Simulation summary

HfZr2TiN4(11-20) surface (space group P-6m2), 6.2 Å film / DFT (r2SCAN) / average distance from each atom to its closest neighbor: 2.079 angstrom / slab thickness between the outermost nuclei: 4.708 angstrom / shortest interatomic contact: 1.972 angstrom
Ag3CuIn(100) surface (space group Pnma), 10.5 Å film / DFT (r2SCAN) / average distance from each atom to its closest neighbor: 2.687 angstrom / slab thickness between the outermost nuclei: 8.985 angstrom / shortest interatomic contact: 2.419 angstrom